Task: estimate the r2SCAN+U result for NaNi2(SeO4)2(OH)·H2O [Cm].
Answer: conduction-band effective mass 0.61 m_0

Task: estimate the r2SCAN+rVV10 result for NbF5 [Pmc2_1].
Answer: conduction-band effective mass 5.80 m_0

Q: What does r2SCAN+rVV10 give for MnGa2Se4 [P-42m]?
A: The conduction-band effective mass is 0.22 m_0.

Task: estimate the r²SCAN result for Sr2CuO2F [R-3m].
Answer: conduction-band effective mass 0.87 m_0

Task: estimate the r²SCAN result for K2CaNb2O7 [I4/mmm].
Answer: conduction-band effective mass 0.48 m_0

Q: What does r²SCAN give for Mg3Nb2O8 [Cmce]?
A: The conduction-band effective mass is 3.40 m_0.

Task: estimate the r²SCAN result for Li6NIBr2 [C2/m].
Answer: conduction-band effective mass 0.39 m_0

Task: estimate the r2SCAN+rVV10 result for HgAsP [R3m].
Answer: conduction-band effective mass 0.23 m_0

Q: What does r2SCAN+rVV10 give for Rb2HgSnSe4 [I-42m]?
A: The conduction-band effective mass is 0.40 m_0.

Q: What does r2SCAN+rVV10 give for Na2Ag2TiS4 [I-42m]?
A: The conduction-band effective mass is 4.30 m_0.

Q: What does r2SCAN+U give for Li2AgCrF8 [Cmmm]?
A: The conduction-band effective mass is 25.00 m_0.

Q: What does r²SCAN give for NaAgPbF6 [P4_2nm]?
A: The conduction-band effective mass is 0.74 m_0.

Q: What does r²SCAN give for BiZrO4 [P-1]?
A: The conduction-band effective mass is 1.10 m_0.

Task: estimate the r2SCAN+rVV10 result for Rb4LaU3Te8 [R-3m].
Answer: conduction-band effective mass 0.48 m_0

Q: What does r2SCAN+rVV10 give for Rb2Sr2NpS6 [C2/m]?
A: The conduction-band effective mass is 3.70 m_0.

Task: estimate the r²SCAN result for Ac3Al5SnO14 [P321].
Answer: conduction-band effective mass 0.41 m_0